* amorphous mixed oxide of indium, gallium and zinc in the atomic proportions 3:1:1, O atom (bonded to 3 In and 1 Zn; to 3 In without the defect; 3.28 Å from the defect) at interstitial H (charge -1; as a hydroxyl; nearest metals Ga at 2.5 Å, In at 2.7 Å, Ga at 2.7 Å, In at 2.9 Å and Ga at 3.1 Å): DFT (r2SCAN) (remark: such values missed their lab check; a learned potential made the glass; it may ionize in a larger cell; metals trap two of the electrons, and in HSE06 such forms are almost never as stable as charge +1; includes a lasting rearrangement of the glass) quadrupole coupling C_Q of ¹⁷O 4.10 MHz, field-gradient asymmetry η 0.17
* amorphous In-Zn mixed oxide with a molar In-to-Zn ratio of 1:2, O atom (bonded to 2 In and 2 Zn; 2.88 Å from the defect) at an O vacancy (charge +2; the missing O was bonded to 1 In and 3 Zn; nearest metals Zn at 2.1 Å, Zn at 2.3 Å, In at 2.6 Å, Zn at 2.9 Å and Zn at 2.9 Å): LAK on r²SCAN geometries (remark: such values missed their lab check; a learned potential made the glass; the sign means little, as η is near 1) quadrupole coupling C_Q of ¹⁷O 1.83 MHz
* amorphous In-Zn oxide (In:Zn = 1:3), O atom (bonded to 2 In and 1 Zn; 3.79 Å from the defect) at interstitial H (charge -1; as a hydroxyl; nearest metals Zn at 2.5 Å, Zn at 2.6 Å, Zn at 2.7 Å, Zn at 2.7 Å and In at 2.9 Å): DFT (r2SCAN) (remark: such values missed their lab check; a learned potential made the glass; it may ionize in a larger cell; metals trap two of the electrons, and in HSE06 such forms are almost never as stable as charge +1; includes a lasting rearrangement of the glass) quadrupole coupling C_Q of ¹⁷O 4.66 MHz, field-gradient asymmetry η 0.22
* amorphous Ga-Zn mixed oxide with a molar Ga-to-Zn ratio of 5:1, O atom (bonded to 1 Ga and 2 Zn; 2.66 Å from the defect) at interstitial H (charge -1; as H on metal; nearest metals Ga at 1.6 Å, Zn at 2.2 Å, Zn at 2.8 Å, Ga at 2.9 Å and Ga at 3.0 Å): HSE06 on r²SCAN geometries (remark: such values missed their lab check; a learned potential made the glass; usually not the lowest form at this charge) quadrupole coupling C_Q of ¹⁷O 5.77 MHz
* amorphous In-Ga mixed oxide with a molar In-to-Ga ratio of 1:1, O atom (bonded to 3 In; 3.38 Å from the defect) at an O vacancy (charge 0; the missing O was bonded to 2 In and 1 Ga; nearest metals Ga at 1.6 Å, In at 2.0 Å, In at 2.3 Å, In at 3.6 Å and In at 3.7 Å): LAK on r²SCAN geometries (remark: such values missed their lab check; a learned potential made the glass) quadrupole coupling C_Q of ¹⁷O 5.38 MHz
* amorphous In-Ga mixed oxide with a molar In-to-Ga ratio of 3:1, O atom (bonded to 3 In and 1 Ga; 3.89 Å from the defect) at interstitial H (charge +1; as a hydroxyl; nearest metals In at 2.5 Å, In at 2.7 Å, In at 2.9 Å, In at 3.0 Å and In at 3.1 Å): DFT (r2SCAN) (remark: such values missed their lab check; a learned potential made the glass) quadrupole coupling C_Q of ¹⁷O 4.73 MHz, field-gradient asymmetry η 0.10
* amorphous In-Ga mixed oxide with a molar In-to-Ga ratio of 1:5, O atom (bonded to 3 Ga at 1.86 to 2.03 Å), undefected host, quenched structure no. 8: HSE06 on r²SCAN geometries (remark: such values missed their lab check; a learned potential made the glass) quadrupole coupling C_Q of ¹⁷O 4.53 MHz
* amorphous mixed oxide of indium, gallium and zinc in the atomic proportions 10:1:1, O atom (neighbours In at 2.16 Å (which has 6 O), In at 2.16 Å (6 O), In at 2.18 Å (6 O), In at 2.19 Å (5 O); 3.65 Å from the defect) at an O vacancy (charge +2; the missing O was bonded to 2 In and 1 Ga; nearest metals Ga at 2.1 Å, In at 2.4 Å, In at 2.4 Å, Zn at 2.9 Å and In at 3.5 Å): HSE06 on r²SCAN geometries (remark: such values missed their lab check; a learned potential made the glass) quadrupole coupling C_Q of ¹⁷O 0.65 MHz, field-gradient asymmetry η 0.07
* amorphous mixed oxide of indium, gallium and zinc in the atomic proportions 1:2:1, O atom (bonded to 2 In and 2 Zn; 3.93 Å from the defect) at interstitial H (charge -1; as a hydroxyl; nearest metals Ga at 2.3 Å, Ga at 2.3 Å, Zn at 2.8 Å, Zn at 3.0 Å and In at 3.0 Å): HSE06 on r²SCAN geometries (remark: such values missed their lab check; a learned potential made the glass; metals trap two of the electrons, and in HSE06 such forms are almost never as stable as charge +1; includes a lasting rearrangement of the glass) quadrupole coupling C_Q of ¹⁷O 2.56 MHz
* amorphous In-Ga oxide (In:Ga = 2:1), O atom (bonded to 2 In and 2 Ga; 2.85 Å from the defect) at an O vacancy holding two H (charge +2; as one H on metal and a hydroxyl; the missing O was bonded to 2 In and 2 Ga; nearest metals Ga at 1.9 Å, In at 2.2 Å, In at 2.3 Å, Ga at 3.3 Å and Ga at 3.5 Å): LAK on r²SCAN geometries (remark: such values missed their lab check; a learned potential made the glass) quadrupole coupling C_Q of ¹⁷O -2.13 MHz
* amorphous In-Ga mixed oxide with a molar In-to-Ga ratio of 1:2, O atom (bonded to 3 Ga; 3.01 Å from the defect) at interstitial H (charge +1; as a hydroxyl; nearest metals Ga at 2.5 Å, Ga at 2.7 Å, Ga at 2.7 Å, In at 2.7 Å and Ga at 3.3 Å): LAK on r²SCAN geometries (remark: such values missed their lab check; a learned potential made the glass) quadrupole coupling C_Q of ¹⁷O 4.15 MHz
* amorphous Ga-Zn mixed oxide with a molar Ga-to-Zn ratio of 1:5, O atom (bonded to 1 Ga and 2 Zn; 2.69 Å from the defect) at an O vacancy (charge +2; the missing O was bonded to 2 Ga and 1 Zn; nearest metals Ga at 1.9 Å, Zn at 2.2 Å, Zn at 3.3 Å, Zn at 3.5 Å and Zn at 3.5 Å): HSE06 on r²SCAN geometries (remark: such values missed their lab check; a learned potential made the glass; includes a lasting rearrangement of the glass) quadrupole coupling C_Q of ¹⁷O 5.37 MHz